the aqueous cleavage of the Si-O bond of Si(OH)2F-OSi(OH)3 (a cluster model of SiO2) by F⁻, no further explicit waters, etchant at 1 mol/L, associative path
functional: r2SCAN-D4/SMD//B3LYP-D4
remark: this method missed its lab check; with so few waters the separated reactants lie too high, so the etchant seems too reactive
Gibbs energy of the reactant complex relative to the separated reactants (25 °C): -82.6 kJ/mol
Gibbs energy of the first transition state relative to the separated reactants (Si-F forms, 25 °C): -68.1 kJ/mol
Gibbs energy of the intermediate relative to the separated reactants (adduct, 25 °C): -88.5 kJ/mol
Gibbs energy of the second transition state relative to the separated reactants (Si-O breaks and H transfer, 25 °C): -24.0 kJ/mol
Gibbs energy of the product complex relative to the separated reactants (25 °C): -63.3 kJ/mol

alpha-Al2O3 (R-3c), Ca on Al's site next to Mg on Al's site, charge -1, spin 1/2, about C1 symmetry, nucleus: O with 2 Al at 1.85 to 1.92 Å, 1 Mg at 1.99 Å and 1 Ca at 2.12 Å, with the most spin
functional: PBEsol on HSE06 geometries
isotropic ¹⁷O hyperfine coupling a: -47.2 MHz
axial ¹⁷O hyperfine coupling b (A∥ = a + 2b): -67.2 MHz
quadrupole coupling eQVzz/h of ¹⁷O: -6.41 MHz
net spin on the atom (in its Voronoi cell): 0.420 electrons

Cd on B's site beside a vacancy of N in free-standing monolayer h-BN
functional: r2SCAN+rVV10
remark: the electrons may not be bound; such values missed their lab check
transition level above valence band (-1/-2): 6.00 eV
transition level relative to the vacuum level (-1/-2): -0.04 eV

Ni (Fm$\bar{3}$m), [100] tensile deformation with full transverse and shear relaxation
functional: DFT (PBEsol)
remark: past the first instability in PBEsol
volume change (at 15% tensile strain): 6.4 %
volume change (at 17.5% tensile strain): 7.6 %
volume change (at 20% tensile strain): 8.8 %
volume change (at 22.5% tensile strain): 10.2 %
volume change (at 25% tensile strain): 11.8 %
volume change (at 27.5% tensile strain): 13.4 %

bimolecular gas-phase exchange Co(CH$_2$CHCH$_2$)(CO)$_3$ + SiH$_2$I$_2$ → CoI(CO)$_3$ + SiH$_2$ICH$_2$CHCH$_2$
functional: PBE0-D3(BJ)//ωB97X-D3(BJ)
remark: not checked against measurements; part of the path wasn't followed, so the barrier may be higher
activation enthalpy at 298 K (from separated reactants, singlet path): 96.3 kJ/mol

an O vacancy with added F near the interface of SiO2 on Si(001) (model 3), 0.3 Å into the Si from interface 1
functional: r2SCAN meta-GGA
remark: one site in one model; shallow levels aren't counted
stable charge with the Fermi level at the VBM of Si: 1 e
stable charge with the Fermi level at the CBM of Si: -1 e

Mg-decorated (11$\bar{2}$1)[1$\bar{1}$00] symmetric tilt grain boundary in hcp Ru, solute coverage 1.19 atoms/nm²
functional: r2SCAN meta-GGA
remark: this method missed its lab check
segregation energy from its most stable site in bulk Ru (negative if bound) (most stable site): -0.61 eV

amorphous Ga-Zn oxide (Ga:Zn = 1:5), Zn atom (bonded to 5 O at 1.94 to 2.35 Å), defect-free, quenched sample 4
functional: LAK on r2SCAN geometries
remark: such values missed their lab check; a learned potential made the glass
quadrupole coupling C_Q of ⁶⁷Zn: 18.5 MHz

wz-AlN:Ga,Gd with 4.17% Ga and 4.17% Gd as percentages of all cation sites, relaxed lattice parameters and positions (zero stress), one Al$_{44}$Ga$_2$Gd$_2$N$_{48}$ SQS, no configurational averaging
functional: HSE06 on r2SCAN+rVV10 geometries
remark: this method missed its lab check; 4f levels left out
computed band gap (counting any defect levels): 5.15 eV

gaseous Zr(NH2)3F
functional: ωB97X-D3(BJ)
dipole moment: 2.07 D

wurtzite-structure GaN with 33.3% of its cation sites occupied by Gd, (0001) film, +3% biaxial strain, one Ga$_{32}$Gd$_{16}$N$_{48}$ SQS, lowest-barrier unconstrained switching path found, 48 f.u.
functional: DFT-LDA
remark: not checked against measurements
switching barrier: 48.9 meV per formula unit

clean RuAl(110), N atom (bonded to 2 C and Hf) of intact adsorbed HfCp(NMe2)3, surface coverage 1.00 nm⁻²
functional: r2SCAN ΔSCF on r2SCAN+rVV10 geometries
remark: not checked against measurements; partly dissociated, with a bond stretched by over 18%; at best metastable, as a reacted form is lower; the hole is probably overscreened in this small cell; a charge-transfer final state, so the main line may lie higher
core-level N 1s binding-energy shift (relative to N bonded to 2 C and Hf in gaseous HfCp(NMe2)3, a mean over 3 such atoms, after adding the adsorbate-free surface's work function): -0.28 eV
final-state (screening) part of the N 1s shift (relative to N bonded to 2 C and Hf in gaseous HfCp(NMe2)3, a mean over 3 such atoms, after adding the adsorbate-free surface's work function): -1.49 eV

bare cubic TaN(100), distorted, N atom (bonded to 2 C and Hf, and to Ta of the surface; N-C 1.47 Å, N-Hf 2.29 Å, N-surface Ta 2.30 Å; one of 2 alike) of intact adsorbed Hf(NMe2)4, coverage 0.65 per nm²
functional: RPBE ΔSCF on r2SCAN+rVV10 geometries
remark: its lab check passed, but had no case like this; the thin slab distorts; the surface is metastable, as it has a lower form; the slab is probably too thin, so it may be 0.4 eV off; the hole is probably overscreened in this small cell
core-level N 1s binding energy (from the Fermi level, calibrated to one measured line): 399.20 eV
core-level N 1s binding-energy shift (relative to the substrate's own line): 0.75 eV

GaAs (F-43m) with F on 6.25% of the As sites (1.4×10²¹ cm⁻³), neutral dopant superlattice, r2SCAN cell parameters of the undoped host, mm2 (C$_{2v}$) symmetry at the dopant, SOC excluded
functional: LAK on r2SCAN geometries
remark: not checked against measurements; the host is distorted throughout the cell
shift on doping of the lowest level into which the conduction band edge splits: 0.069 eV
spectral weight of the lowest level into which the conduction band edge splits: 50 %
shift on doping of the second-lowest level into which the conduction band edge splits: 0.529 eV
spectral weight of the second-lowest level into which the conduction band edge splits: 17 %

interstitial H near the interface of SiO2 on Ge(001), 7.2 Å into the Ge from interface 2, bonded to 2 Ge at charge +1, bonded to 1 Ge at charge -1
functional: HSE06 hybrid DFT
remark: one site in one model
net spin moment (charge state -1): 0.00 μB
length of the H atom's shortest bond, to Ge (charge state -1): 1.658 Å
intrinsic atomic orbital (IAO) charge of the H atom (charge state -1): -0.17 e

two-atom system of uncharged Lu and Pb in free space, spin treatment: unrestricted, state: lowest found
functional: scalar-relativistic PBE0
remark: unlike r2SCAN's
net number of unpaired spins (0.7 Å apart): 3
net number of unpaired spins (0.8 Å apart): 3

Si(100)-(2×1), with one I on each dimer atom, etch step (*Si)2(*SiI)SiI + I(g) → Si-I-Si, with the radical bridging the two atoms whose bond has parted (I• breaking the Si-Si back bond), 1.18 nm² cell
functional: rev-vdW-DF2//r2SCAN+rVV10
remark: not checked against measurements; includes the strain of a crowded layer; without the halogen atom's spin-orbit coupling
adsorption energy before reaction (negative if bound): -0.63 eV

a CuInP2S6-type monolayer of AgLaP2S6, relaxed from a polar start, dipole pointing down
functional: DFT-LDA
remark: not checked against measurements
computed band gap: 2.31 eV

SiO$_2$ film on a relaxed Si$_{0.25}$Ge$_{0.75}$(001) substrate, Ge atom (bonded to 2 Si at 2.42 to 2.48 Å and 1 Ge at 2.51 Å; 0.0 Å from the defect's centre; 0.9 Å into the Si0.25Ge0.75 from the interface) at a Ge dangling bond (backed by two Si and one Ge) (charge -1; 0.9 Å into the Si0.25Ge0.75 from the interface) in a stack
functional: r2SCAN ΔSCF on HSE06 geometries
remark: atoms' shifts narrowly missed their lab check; one small model of the interface; the alloy is an ordered stand-in
core-level Ge 2p binding-energy shift (relative to the mean line inside the Si0.25Ge0.75 without the defect): -1.40 eV

otherwise adsorbate-free GaP(110), reaction AsH2* + H* → AsH* + H2(g) (elimination from an adsorbed fragment; the group's H leaves with the other site's H) at two bonded surface atoms (Ga-AsH2 and P-H), 1.25 nm² supercell
functional: HSE06-D3(BJ)//r2SCAN+rVV10
remark: not checked against measurements
reaction energy (to the separated products): 0.84 eV
reaction energy (to the adsorbed products, before desorption): 0.77 eV
desorption energy of the gaseous product: 0.07 eV

amorphous In-Ga-Zn oxide (In:Ga:Zn = 1:1:2), Ga atom (bonded to 4 O; 2.70 Å from the defect) at an O vacancy (charge +2; the missing O was bonded to 1 Ga and 3 Zn; nearest metals Zn at 2.2 Å, Zn at 2.3 Å, Zn at 2.3 Å, Ga at 2.7 Å and Zn at 3.2 Å)
functional: HSE06 on r2SCAN geometries
remark: such values missed their lab check; a learned potential made the glass
quadrupole coupling C_Q of ⁷¹Ga: -24.1 MHz

Hf (P63/mmc), Cd migration by the vacancy mechanism, on Hf's site, paired with a vacancy of Hf
functional: PBEsol on r2SCAN geometries
remark: not checked against measurements
migration barrier (within the (001) plane): 0.96 eV
upper bound on the migration barrier (in all three dimensions): 1.00 eV
top of the highest hop in which the guest moves (above the lowest guest-vacancy pair): 0.96 eV
solute-vacancy binding energy (positive if they attract): 0.08 eV

reaction Al(CH3)3(g) + 1/4 [CuCl]4(g) → Cu(s) + Al(CH3)2Cl(g) + CH3(g)
functional: optB88-vdW//rev-vdW-DF2
remark: this method missed its lab check, putting depositions too far uphill
electronic reaction energy: 0.45 eV
reaction free energy with each gas at 1 bar (200 °C): -0.08 eV
reaction free energy with each gas at 1 bar (300 °C): -0.18 eV
reaction free energy with each gas at 1 bar (400 °C): -0.27 eV

the reaction CH3N(CH3)CH2CH(O)N(CH3)CH3* → CH3N(CH3)CH(O)CHN(CH3)CH3* + H* on Co(0001)
functional: optB88-vdW//rev-vdW-DF2
remark: the same calculation in rev-vdW-DF2 missed its lab check
activation barrier from the adsorbed reactant: 1.19 eV